Computed values

SnTiHfO6 in No. 149, pressure: 4.5 GPa / DFT (r2SCAN) / static permittivity 28.4
Y3RuNi2 in P4/mmm / DFT (r2SCAN) / volume 19.3 Å³ per atom
In2Cu in No. 225 / DFT (r2SCAN) / density of states within about 0.4 eV of the Fermi level 0.315 states/eV per atom / highest zone-centre vibration of the computed cell 169.9 cm⁻¹
Ga2Co in No. 123, (110) biaxial strain, ε = -2% / rev-vdW-DF2 / density of states within about 0.2 eV of the Fermi level 0.543 states/eV per atom / mean Fermi velocity 5.292 10⁵ m/s / energy relative to the unstrained cell 8.725 meV/atom / mean in-plane stress, positive in tension -4.652 GPa